Calculated properties

A Zn atom (bonded to 4 O at 1.94 to 2.07 Å) in amorphous In-Ga-Zn-O (In:Ga:Zn = 1:3:2) (sample 1, generated by quenching, no defect introduced) was studied in LAK on r²SCAN geometries (remark: such values missed their lab check; a learned potential made the glass), where its ⁶⁷Zn NMR quadrupolar coupling parameter C_Q equals 23.3 MHz.

Within r²SCAN-D4//ωB97X-D3(BJ), gaseous Co(NMe2)2 (name: bis(dimethylamido)cobalt) (remark: not checked against measurements; not a one-electron transition, so may not be a spectrum's first strong band) is found to have a vertical electron affinity of 1.01 eV and a negative-ion vertical detachment energy of 1.13 eV.

Within r²SCAN-D4//ωB97X-D3(BJ), the gas-phase dissociation Si(OH)2(OMe) → Si(OH)2 + OCH3 (remark: not checked against measurements) is found to have a dissociation energy at 0 K of 2.93 eV.

the Σ25 (430)[001] symmetric tilt grain boundary in rock-salt MgO was studied in r2SCAN (remark: may depend on the cell's size), where its site-to-nucleus distance of the largest interstitial site equals 2.04 angstrom.

the elementary step Ru(CH3)Cl(CO)3* + H* → RuCl(CO)3* + CH4* on Ru(0001) was studied in rev-vdW-DF2 (remark: this method puts whole depositions too far uphill), where its surface reaction energy ΔE, each adsorbate in its own cell equals -0.32 eV.

Within ωB97M-V//PBE0-D3(BJ), the gas-phase reaction SiI3N(C(CH3)(NCH3))(CH3) → SiIN(C(CH3)(NCH3))(CH3) + I2 (remark: not checked against measurements) is found to have a molar reaction enthalpy at 298 K of 238.9 kJ mol⁻¹.

interstitial N in the subsurface of Si-terminated C54-TiSi2(111) (axes a < b < c, the most weakly bound atom of an adsorbed layer of 4.4 N atoms/nm² (3 per cell), with the others left on the surface, most stable site up to 2.15 Å deep) was studied in rev-vdW-DF2 (remark: the clean surface is partly reconstructed), where its N height above the topmost atoms of the clean surface equals -0.87 angstrom, its distance between N and the closest Si atom equals 1.81 angstrom, its distance between N and the closest Ti atom equals 1.91 angstrom, its d(N–N) to the nearest other atom of the adlayer equals 2.60 angstrom and its atoms-in-molecules (AIM) charge of nitrogen equals -1.93 e.

Within r²SCAN with HSE06 band edges, La on Ge's site in zinc-blende GeSi (space group F-43m) (remark: not converged with the cell's size; less sure for a partly filled d or f shell; a charge may not be stable; this method missed its lab check) is found to have a transition level ε(0/+) measured from the VBM of 0.31 eV, a transition level ε(0/+) measured down from the CBM of 0.78 eV, a transition level ε(-/0) measured from the VBM of 0.48 eV and a transition level ε(-/0) measured down from the CBM of 0.62 eV.

Within HISS, an N vacancy near the interface of Si4O5N2 on Si(001) (3.7 Å into the amorphous Si4O5N2 from interface 2, at a site bonded to 3 Si) (remark: one site in one model; shallow levels aren't counted; the defect moves or rebonds away from this site) is found to have a stable charge q for E_V ≤ E_F ≤ E_C of Si of 1 e.

adsorbed CH3NHCCH2 on Rh(111) was studied in optB88-vdW//rev-vdW-DF2 (remark: the same calculation in rev-vdW-DF2 missed its lab check), where its ΔE_form with CH4, NH3 and H2 gases as the energy reference equals 2.17 eV.

Within HISS, amorphous InGaZnO4 (quenching rate = 270 K/ps) with one O atom replaced by Cl (oxygen position formerly bound to zinc at 1.89, 1.95 and 2.10 Å and indium at 2.17 Å, Fermi level at the bottom of the conduction band, relative to half a molecule each of Cl2 and O2) (remark: a learned potential made the glass; not checked against measurements; one site in one model; includes a lasting rearrangement of the glass) is found to have a charged-state formation energy (q = +1) of 0.97 eV and a charged-state formation energy (q = -1) of 0.99 eV.

an anatase cell of 8 TiO2 units with 1 Ga and 1 V occupying Ti positions (minimum-energy configuration among those examined, no residual stress, sp. gr. P-42m) was studied in r²SCAN+rVV10 (remark: not checked against measurements), where its effective coordination number of Ga equals 6, its maximum displacement of gallium atoms from their ideal sites equals 0.00 angstrom, its average bond length d_av of V equals 1.867 angstrom, its minimum bond length around V equals 1.843 angstrom, its effective coordination number of V equals 5.9 and its maximum displacement of vanadium atoms from their ideal sites equals 0.00 angstrom.

the gas-phase dissociation SiMe3(StBu)⁻ (in loosely held pieces) → SiMe2(StBu)⁻ + CH3 was studied in ωB97M-V//ωB97X-D3(BJ) (remark: not checked against measurements), where its reaction energy for dissociation at 0 K equals 2.46 eV.

Within r2SCAN, the F_{O}-V_{O} associate in wurtzite zinc(II) oxide (q = +1, point group Cs) is found to have an average F–Zn bond length over 3 bonds to the defect F of 2.142 angstrom and a total magnetic moment (spin contribution) of 0 Bohr magnetons.

Pca21-phase HfO2 doped with 12.5% Gd and 6.25% Ti (cation-site basis) and containing 3.12% compensating O vacancies (O-site basis) (no applied stress, random alloy modelled by one Hf26Gd4Ti2O62 SQS, single-domain, axis convention: 1 the longest axis, 3 parallel to P on the fluorite-referenced branch) was studied in HSE06 (remark: not checked against measurements; the polar phase is strongly distorted), where its piezoelectric coefficient e33 equals -0.64 C m⁻², its piezoelectric coefficient e31 equals -0.86 C m⁻², its piezoelectric coefficient e32 equals -0.57 C m⁻², its piezoelectric coefficient e15 equals 0.01 C m⁻² and its piezoelectric coefficient e24 equals 0.58 C m⁻².

Hf2Zn (space group I4/mmm) was studied in r2SCAN, where its a-axis lattice constant equals 3.234 angstrom and its length of lattice vector c equals 11.198 angstrom. In the lab, it shows a = 3.25, c = 11.21 Å (MoSi2 type).